DFT results

Calculations on a Na interstitial defect in AlFe₃Si₂ (#123) with r2SCAN (remark: with one Fe atom pushed out of its site) yield a voltage for one added Na atom of -6.54 V and a volume that one added Na atom takes up of 40.2 Å³.